Calculated properties

compound & system & method & interlayer binding energy of the bilayer [J m⁻²] \\
\hline
GeSb2Se4 & sheet, two layers, parallel, Se over Se & r2SCAN+rVV10 & 0.187 \\
Ca2In2S5 & isolated sheet, two layers, turned 180°, S over S & r2SCAN+rVV10 & 0.128 \\
ordered GaTe0.5Se0.5 & isolated sheet, two layers, parallel, Se over a hollow & r2SCAN+D3(BJ) & 0.247 \\
ZnSnO3 & sheet, two layers, parallel, O over a deeper O & MACE-MPA-0+D3(BJ) (machine-learned potential) & 0.463 \\